DFT results

r2SCAN+rVV10 run on TiO₂/SnO₂ superlattice (anatase structure, (100) orientation), alternating 2 and 2 cation planes, zero stress (remark: not checked against measurements) finished: energy relative to 0.5 anatase TiO2 + 0.5 rutile SnO2 = 224.3 meV per formula unit